DFT results

Calculations on a single Nb adatom at a B step (with a triangular microfacet) of Rh(111) with PBEsol (remark: the same calculation in r2SCAN+rVV10 missed its lab check on metal adatoms; the adatom is metastable, as it's lower once it enters or rearranges the surface) yield an adatom binding energy at the foot of the step, relative to the free atom (negative if bound) of -8.537 eV.